DFT results

[r2SCAN+rVV10] (101)-oriented α-cristobalite SiO2 with a single-silanol surface concentration of 4.9 × 10¹⁴ cm⁻², N atom (in C10H24MoN3; bonded to 2 C and Mo) of the adsorbed product of the step O-H* + Mo(NtBu)2(NMe2)2 → O-Mo(NtBu)2(NMe2)* + HNMe2, coverage 0.61 × 10¹⁴ cm⁻² (remark: the product may have lower forms): N-C bond distance = 1.45 angstrom, N-Mo bond distance = 1.94 angstrom, height relative to the topmost heavy atom of the surface before adsorption = 2.1 angstrom